Computed values

Sr3InRuO6 in No. 167, double counting: following, bands: pbesol, kelvin: 600
functional: PBEsol+DMFT at 600 K, paramagnetic
theoretical energy gap of the paramagnetic state from dynamical mean-field theory: 1.0 eV
maximum persistent local magnetic moment along one axis in the paramagnetic state (DMFT): 0.92 μB
largest equal-time local moment along one axis in DMFT: 1.37 μB

VB2O4 in No. 14, double counting: following, bands: pbesol, kelvin: 600
functional: PBEsol+DMFT at 600 K, paramagnetic
theoretical energy gap of the paramagnetic state from dynamical mean-field theory: 4.2 eV
maximum persistent local magnetic moment along one axis in the paramagnetic state (DMFT): 2.96 μB
largest equal-time local moment along one axis in DMFT: 3.02 μB

AgAl2O4 in No. 58, double counting: following, bands: r2scan, kelvin: 600
functional: r2SCAN+DMFT at 600 K, paramagnetic
theoretical energy gap of the paramagnetic state from dynamical mean-field theory: 2.0 eV
maximum persistent local magnetic moment along one axis in the paramagnetic state (DMFT): 0.72 μB
largest equal-time local moment along one axis in DMFT: 0.87 μB

orthorhombic CaVO3 in No. 62, double counting: following, bands: r2scan, kelvin: 600
functional: r2SCAN+DMFT at 600 K, paramagnetic
theoretical energy gap of the paramagnetic state from dynamical mean-field theory: 0.0 eV
maximum persistent local magnetic moment along one axis in the paramagnetic state (DMFT): 0.59 μB
largest equal-time local moment along one axis in DMFT: 1.55 μB

NiAl3O4(OH)4 in Pmn21, double counting: following, kelvin: 600
functional: PBEsol+DMFT at 600 K, paramagnetic
theoretical energy gap of the paramagnetic state from dynamical mean-field theory: 0.3 eV
maximum persistent local magnetic moment along one axis in the paramagnetic state (DMFT): 1.00 μB
largest equal-time local moment along one axis in DMFT: 1.33 μB

ZnNiRhO4 in Imma, double counting: following, bands: pbesol, kelvin: 600
functional: PBEsol+DMFT at 600 K, paramagnetic
theoretical energy gap of the paramagnetic state from dynamical mean-field theory: 0.2 eV
maximum persistent local magnetic moment along one axis in the paramagnetic state (DMFT): 1.82 μB
largest equal-time local moment along one axis in DMFT: 1.87 μB

CaFe(CO3)2 in No. 2, double counting: following, kelvin: 600
functional: PBEsol+DMFT at 600 K, paramagnetic
theoretical energy gap of the paramagnetic state from dynamical mean-field theory: 3.2 eV
maximum persistent local magnetic moment along one axis in the paramagnetic state (DMFT): 3.90 μB
largest equal-time local moment along one axis in DMFT: 3.88 μB

La3NiAlSe7 in No. 173, double counting: following, bands: pbesol, kelvin: 600
functional: PBEsol+DMFT at 600 K, paramagnetic
theoretical energy gap of the paramagnetic state from dynamical mean-field theory: 2.2 eV
maximum persistent local magnetic moment along one axis in the paramagnetic state (DMFT): 1.78 μB
largest equal-time local moment along one axis in DMFT: 1.86 μB